Simulation summary

Within harmonic transition-state theory on RPBE//rev-vdW-DF2, the reaction AlCl3* + RhCl3* → AlCl4* + RhCl2* on Al/Rh-terminated RhAl(110) (remark: close to its periodic image, so may depend on the cell's size; an earlier saddle may be higher; further bonds break past the saddle) is found to have a log10 of the forward rate constant in s⁻¹ (200 °C, per site at unit coverages) of 8.7, a log10 of the forward rate constant in s⁻¹ (300 °C, per site at unit coverages) of 9.2, a log10 of the forward rate constant in s⁻¹ (400 °C, per site at unit coverages) of 9.6 and a log10 of the backward rate constant in s⁻¹ (300 °C, per site at unit coverages) of 3.8. Within harmonic transition-state theory on optB88-vdW//rev-vdW-DF2, splitting of Ir(CO)4* into co-products Ir(CO)3* and CO* on the (111) face of iridium (remark: the same calculation in rev-vdW-DF2 missed its lab check on barriers; a ligand is bound by another atom than usual) is found to have a log10 of the forward rate constant in s⁻¹ (200 °C) of 12.4, a log10 of the forward rate constant in s⁻¹ (300 °C) of 12.6 and a log10 of the forward rate constant in s⁻¹ (400 °C) of 12.7. the reaction MoH2(Cp)* → MoH(Cp)* + H* on Mo(111) was studied in harmonic transition-state theory on RPBE//rev-vdW-DF2, where its log10 of the forward rate constant in s⁻¹ (200 °C) equals 11.8, its log10 of the forward rate constant in s⁻¹ (300 °C) equals 12.1, its log10 of the forward rate constant in s⁻¹ (400 °C) equals 12.3 and its log10 of the backward rate constant in s⁻¹ (300 °C, per site at unit coverages) equals 10.3. *CH3CH2CHC → *CH3CHCHC + *H on the Co/Si-terminated CoSi(100) facet was studied in harmonic transition-state theory on r²SCAN+rVV10//rev-vdW-DF2 (remark: the same calculation in rev-vdW-DF2 missed its lab check on barriers; the slab's lower magnetic state isn't used), where its log10 of the forward rate constant in s⁻¹ (200 °C) equals 8.6, its log10 of the forward rate constant in s⁻¹ (300 °C) equals 9.3, its log10 of the forward rate constant in s⁻¹ (400 °C) equals 9.8 and its log10 of the backward rate constant in s⁻¹ (300 °C, per site at unit coverages) equals 9.3.